Heusler AlCo$_2$Nb, Na dopant on a Nb site, 1 in 8 | PBEsol | density of states within about 0.4 eV of the Fermi level: 0.579 states/eV per atom | spin polarisation near the Fermi level: 24.31 % | net spin moment of the cell: 11.87 μB | largest spin moment on one atom: 0.830 μB